{"compound": "α-cristobalite SiO2(101) surface with 4.9 single silanols/nm²", "system": "etch step (*O)3TiF + H2O(g) → (*O)2TiF(OH)···*OH (H2O adding across the Ti-O back bond; Ti in place of the reacting Si atom), cell area 1.63 nm²", "method": "r2SCAN+rVV10", "remark": "charges from the smooth valence density", "total Bader charge of the atoms that came from the gas (at the transition state) [e]": 0.07, "total Bader charge of the atoms that came from the gas (with the products adsorbed) [e]": 0.13}